DFT results

V5GaC2 (Immm), temperature: 300
functional: Boltzmann equation in PET-MAD, on a structure that the potential relaxed and DFT didn't
mean relative phonon linewidth at 300 K (BTE, machine-learning potential): 0.37 %
relative coherence contribution to the lattice thermal conductivity at 300 K (BTE, machine-learned potential): 0.48 %
fractional four-phonon scattering rate Γ_4/Γ_tot of heat-carrying phonons at 300 K from the Boltzmann transport equation (BTE) using an ML interatomic potential: 5.6 %
phonon MFP at 50% of cumulative κ_L at 300 K from the Boltzmann transport equation with an MLIP: 43.3 nm

Zr2Sc3N4 (R-3m), temperature: 300
functional: Boltzmann equation in PET-MAD, on a structure that the potential relaxed and DFT didn't
mean relative phonon linewidth at 300 K (BTE, machine-learning potential): 0.66 %
relative coherence contribution to the lattice thermal conductivity at 300 K (BTE, machine-learned potential): 0.62 %
fractional four-phonon scattering rate Γ_4/Γ_tot of heat-carrying phonons at 300 K from the Boltzmann transport equation (BTE) using an ML interatomic potential: 4.6 %
phonon MFP at 50% of cumulative κ_L at 300 K from the Boltzmann transport equation with an MLIP: 62.8 nm